First-principles data

B3LYP-D4/C-PCM with no outer waters predicts that [FeF<sub>2</sub>(H<sub>2</sub>O)<sub>4</sub>]⁺(aq) (total spin 5/2 in an octahedral environment) has an internuclear distance of the Fe–F bond of 1.845 angstrom, a d<sub>min</sub>(Fe–OH2) of 2.109 angstrom and a longest Fe–water bond distance of 2.139 angstrom.